Computed values

Task: estimate the r2SCAN result for GdZrSb [I4/mmm].
Answer: ρ_calc 7.92 g/cm^3, formation energy with respect to competing phases 5 meV/atom, atomization energy per atom 5.01 eV per atom and DOS at E_F 0.84 per eV per atom

Q: What does r2SCAN+U give for Zn15CoW8O32 [P1] (remark: the magnetic order is undecided)?
A: The net magnetization is 0.1 μB/atom.